Simulation summary

* TiVPtS6 (space group Cm, #8), (010) in-plane biaxial strain of -1%: BEEF-vdW maximum local spin moment 1.036 μ_B, E_strain 1.035 meV per atom, average in-plane stress (σxx + σyy)/2 (tensile > 0) -0.679 GPa
* TiBi2FeO6 (space group R-3, #148), (0001) in-plane biaxial strain of -1.5%: PET-OMat-S (machine-learned potential) atomic volume 13 Å3/atom
* Eu4Sb2O (space group I4/mmm, #139), (001) in-plane biaxial strain of +0.8%: GGA-PBEsol spin polarization near the Fermi level 98.52 %, maximum local spin moment 6.635 μ_B, E_strain 1.031 meV per atom, average in-plane stress (σxx + σyy)/2 (tensile > 0) 0.922 GPa
* B2 InY (space group Pm-3m, #221): optB88-vdW incompressibility 60 GPa
* Sc4ZrN5 (space group I4/m, #87), (100) in-plane biaxial strain of +0.5%: HSE calculated bandgap energy 0.0 eV
* SnMo3S2Se6 (space group P3m1, #156): rev-vdW-DF2 near-Fermi-level density of states (DOS, window half-width ≈ 0.4 eV) 0.191 states/eV per atom
* MoPtAgAl (space group F-43m, #216): LAK net magnetization 0.5 μB/atom
* AgPtB (space group P-3m1), -1% uniaxial strain along [11-20]: HSE (remark: doubtful: the cells may differ in a second way, such as a distortion that only some of them made, so their differences needn't come from the stated change) near-Fermi-level density of states (DOS, window half-width ≈ 0.4 eV) 0.312 states/eV per atom
* sodalite-type Sr4Al6O12Te: HSE calculated smallest direct gap 3.857 eV
* Ti7Ni (space group Im-3m, #229): WC near-Fermi-level density of states (DOS, window half-width ≈ 0.2 eV) 1.989 states/eV per atom
* YNbS4 (space group I41/a): r²SCAN effective mass of electrons 1.14 m_e
* HfRh4Zn2Si (space group P4/mmm, #123): HSE c33 277.6 GPa, c44 91.34 GPa, Poisson's ratio νH in the Hill approximation 0.326, isotropic aggregate VP 5.419 km/s, vt (polycrystal) 2.756 km/s, Debye temperature from elastic constants 382.5 K